- monoclinic HfO₂ (#14), N–Si defect pair (NO–SiHf): HSE06 hybrid DFT (remark: some electrons of N_O–Si_Hf(-3) may be the host's own; some electrons of Si_Hf(-2) may be the host's own) pair binding energy (N_O⁻¹ + Si_Hf⁻² -> (N_O-Si_Hf)⁻³, energy cost of separating the pair) -0.71 eV